First-principles data

PET-MAD-S 1.6 (machine-learned potential) predicts that SnSiO₄ (P2₁) (-1.5% (010) biaxial strain, out-of-plane dimension fixed) has an energy relative to the unstrained cell of 1.273 meV/atom and a mean in-plane stress, positive in tension of -0.959 GPa. PET-OMAD-S (machine-learned potential) gives rock-salt magnesium sulphide (Fm-3m) a shear modulus (Hill average) of 54.18 GPa, a Young's modulus (Hill average) of 129.7 GPa, an elastic constant C11 of 144.8 GPa, an elastic constant C12 of 34.62 GPa, an elastic constant C44 of 53.58 GPa and a Poisson's ratio (Hill average) of 0.197. MACE-MPA-0 (machine-learned potential) gives Hf₂ZrSnO₈ (hafnium zirconium tin oxide) (Pmm2) a volume of 11.5 Å³/atom. PET-OMat-S (machine-learned potential) gives B20 ruthenium monosilicide (remark: without LO-TO splitting) a highest zone-center phonon frequency of 430 cm-1. MACE-MPA-0 (machine-learned potential) predicts that ZrTiGe₂ (zirconium titanium germanide) (Pmma) (remark: doubtful) has a shear modulus (Hill average) of 39.55 GPa, a Young's modulus (Hill average) of 107.9 GPa, a Poisson's ratio (Hill average) of 0.364, a longitudinal speed of sound in a polycrystal of 5.277 km/s, a transverse speed of sound in a polycrystal of 2.441 km/s and an elastic Debye temperature of 313.6 K. DFT-PBEsol gives Co₂PdPtNi₂ intermetallic (P3m1) (+0.8% uniaxial deformation along [0001]) a lattice constant a of 2.602 Å, a lattice constant c of 12.52 Å, a density of 12.15 g/cm³, a mean distance to the nearest neighbour of 2.482 Å, a shortest distance from Pt to its first shell of neighbours of 2.602 Å and a longest distance from Pt to its first shell of neighbours of 2.666 Å. LAK predicts that CuAu-I GaAlAs₂ has a hole mass (harmonic mean over directions) of 0.210 m_e. GFN1-xTB (tight binding) predicts that Sn₂GeSi (P3m1) (at 4.5 gigapascals) (remark: without LO-TO splitting) has a highest zone-center phonon frequency of 387 cm-1. DFT-PBEsol predicts that In₃Ag₅Se₄ (indium silver selenide) (Cm) has a mean distance from the Se site to its first shell of neighbours of 2.674 Å. DFT-r2SCAN gives lanthanum oxychloride (LaOCl) (P4/nmm) (remark: doubtful) a hole mass (harmonic mean over directions) of 1.560 m_e. HSE06@PBE predicts that SnZnS2 (P-6m2) has a calculated band gap of 1.23 eV. DFT-PBE gives CdZn₄S₄Se (R3m) ((0001) biaxial strain, ε = +0.75%) a mean electron effective mass of 0.15 m_e.